DFT results

WZ indium phosphide by BLYP+D3 => elastic stiffness c33 117.6 GPa, elastic stiffness c44 23.22 GPa
boron phosphide [#160] by rVV10 => elastic stiffness c33 25.92 GPa, elastic stiffness c44 4.70 GPa, ν (Hill average) 0.234 [measured: BP (F-43m): Poisson's ratio = 0.19]
Y2Ba3O6 [#139] by DFT (PBEsol) => elastic stiffness c33 138.4 GPa, elastic stiffness c44 34.86 GPa, ν (Hill average) 0.326, longitudinal wave velocity of the polycrystalline aggregate 4.962 km s⁻¹, polycrystalline shear wave velocity 2.521 km s⁻¹, Debye temperature from elastic constants 319.8 K
ordered Ba0.5Sr0.5TiO3 [#123], in the BaCaTi2O6 lattice by DFT (PBEsol) => elastic stiffness c33 362.6 GPa, elastic stiffness c44 116.8 GPa, ν (Hill average) 0.247, longitudinal wave velocity of the polycrystalline aggregate 7.879 km s⁻¹, polycrystalline shear wave velocity 4.564 km s⁻¹, Debye temperature from elastic constants 658.7 K
SnSSe [#160] by DFT (PBE) => elastic stiffness c33 70.40 GPa, elastic stiffness c44 19.10 GPa
SnZrBa2O6 [#123], in the Sr2ZrSnO6 lattice by DFT (PBEsol) => elastic stiffness c33 363.2 GPa, elastic stiffness c44 97.59 GPa
ordered Mg0.25Cd0.75Se [#156] by DFT (PBE) => elastic stiffness c33 73.15 GPa, elastic stiffness c44 12.92 GPa
hexagonal H4NF by revPBE+D3(BJ) => elastic stiffness c33 38.99 GPa, elastic stiffness c44 4.08 GPa, ν (Hill average) 0.429, longitudinal wave velocity of the polycrystalline aggregate 6.262 km s⁻¹, polycrystalline shear wave velocity 2.210 km s⁻¹, Debye temperature from elastic constants 344.6 K
ordered Ga0.5Al0.5As [#156] by DFT (PBE) => elastic stiffness c33 140.2 GPa, elastic stiffness c44 31.92 GPa, ν (Hill average) 0.246, estimated Vickers hardness (empirical correlation) 5.920 GPa, longitudinal wave velocity of the polycrystalline aggregate 5.184 km s⁻¹, polycrystalline shear wave velocity 3.010 km s⁻¹
GaBP2 [#115] by revPBE => elastic stiffness c33 205.3 GPa, elastic stiffness c44 91.06 GPa
PbSiC2 [#156] by r2SCAN meta-GGA => elastic stiffness c33 356.8 GPa, elastic stiffness c44 77.60 GPa, ν (Hill average) 0.225, longitudinal wave velocity of the polycrystalline aggregate 6.013 km s⁻¹, polycrystalline shear wave velocity 3.581 km s⁻¹, Debye temperature from elastic constants 488.3 K
calcium nitride fluoride [#164] by DFT-LDA => elastic stiffness c33 183.8 GPa, elastic stiffness c44 12.98 GPa
ordered ZnS0.5Te0.5 [#156] by DFT (PBEsol) => elastic stiffness c33 122.5 GPa, elastic stiffness c44 21.64 GPa, ν (Hill average) 0.305, longitudinal wave velocity of the polycrystalline aggregate 4.319 km s⁻¹, polycrystalline shear wave velocity 2.287 km s⁻¹, Debye temperature from elastic constants 265.8 K
ordered W0.5Mo0.5Ru3 [#187] by DFT (PBE) => elastic stiffness c33 585.7 GPa, elastic stiffness c44 169.6 GPa
ordered CuAl0.5Ga0.5O2 [#164] by r2SCAN meta-GGA => elastic stiffness c33 556.9 GPa, elastic stiffness c44 36.86 GPa, ν (Hill average) 0.316, longitudinal wave velocity of the polycrystalline aggregate 7.018 km s⁻¹, polycrystalline shear wave velocity 3.643 km s⁻¹, Debye temperature from elastic constants 556.2 K
litharge-type tin monoxide by r²SCAN+rVV10 => elastic stiffness c33 42.23 GPa, elastic stiffness c44 33.38 GPa, ν (Hill average) 0.228